First-principles data

Ag(100) slab, initially bare, with Br surface coverage of 6.0 atoms per square nanometre (cell area 1.33 nm²) was studied in r2SCAN+rVV10, where its number of back bonds broken in the simulation cell equals 0.0.
Within r2SCAN+rVV10, initially clean anatase TiO2(101) after adsorption of 2.6 HCl/nm² (cell area 1.16 nm²) is found to have a number of back bonds broken in the simulation cell of 0.0.
Cu(100) slab, initially bare, with N surface coverage of 11.8 atoms per square nanometre (cell area 1.01 nm²) was studied in r2SCAN+rVV10 (remark: the slab may be too thin), where its number of back bonds broken in the simulation cell equals 0.0.
Within r2SCAN+rVV10, H-saturated Si(111) (one H bonded to each top Si atom) after 1.7 HF per nm² have been adsorbed (cell area 1.15 nm²) (remark: a rebuilt layer, which a real surface needn't reach) is found to have a number of back bonds broken in the simulation cell of 3.
Within r2SCAN+rVV10, initially bare Al(110), after adsorbing 8.9 F per nm² (0.90 nm² cell) (remark: a rebuilt layer, which a real surface needn't reach) is found to have a number of back bonds broken in the simulation cell of 14.
Within r2SCAN+rVV10, HF-adsorbed β-Si3N4(0001) (1.3 HF per nm², starting termination 6.0 F and 6.0 NH per nm²) (cell area 1.50 nm²) (remark: a rebuilt layer, which a real surface needn't reach) is found to have a number of back bonds broken in the simulation cell of 2.
hydroxylated rutile SnO2(110), with 4.7 terminal OH and 4.7 bridging OH per nm², after replacing 0.8 OH per nm² by Cl (cell area 1.29 nm²) was studied in r2SCAN+rVV10 (remark: sensitive to the slab's thickness), where its number of back bonds broken in the simulation cell equals 0.0.
Within r2SCAN+rVV10, Ni(111) slab, initially bare, with Cl surface coverage of 4.8 atoms per square nanometre (cell area 0.62 nm²) (remark: its electronic state is in doubt) is found to have a number of back bonds broken in the simulation cell of 0.0.
the clean RuAl(110) surface after uptake of 1.0 S atoms/nm² (cell area 1.00 nm²) was studied in r2SCAN+rVV10 (remark: r2SCAN+rVV10's magnetism here may be an artefact), where its number of back bonds broken in the simulation cell equals 0.0.
Within r2SCAN+rVV10, AlN(10-10), with one F on each top Al and one H on each top N, after adsorbing 2.2 HF per nm² (cell area 0.93 nm²) (remark: a rebuilt layer, which a real surface needn't reach) is found to have a number of back bonds broken in the simulation cell of 5.
hydroxylated bixbyite In2O3(111), with 3.4 bridging OH per nm², after replacing 1.1 OH per nm² by F (1.78 nm² cell) was studied in r2SCAN+rVV10, where its number of back bonds broken in the simulation cell equals 0.0.
the clean NiAl(110) surface after uptake of 8.7 Br atoms/nm² (cell area 0.92 nm²) was studied in r2SCAN+rVV10, where its number of back bonds broken in the simulation cell equals 0.0.
Within r2SCAN+rVV10, wurtzite-phase ZnO(0001), hydroxylated at 5.6 bridging OH per nm², with a subsequently adsorbed load of 5.5 HF per nm² (cell area 1.08 nm²) (remark: a rebuilt layer, which a real surface needn't reach; the polar slab has an unscreened field) is found to have a number of back bonds broken in the simulation cell of 12.
Within r2SCAN+rVV10, Ir(111) slab, initially bare, with I surface coverage of 5.2 atoms per square nanometre (cell area 0.76 nm²) is found to have a number of back bonds broken in the simulation cell of 0.0.
S-substituted amorphous HfO2 (2.5 O/nm² replaced, initially bare surface) (cell area 1.20 nm²) was studied in r2SCAN+rVV10 (remark: a rebuilt layer, which a real surface needn't reach; one patch of a glass that a learned potential made), where its number of back bonds broken in the simulation cell equals 4.
Within r2SCAN+rVV10, Mo(110) slab, initially bare, with Cl surface coverage of 7.2 atoms per square nanometre (cell area 0.84 nm²) is found to have a number of back bonds broken in the simulation cell of 0.0.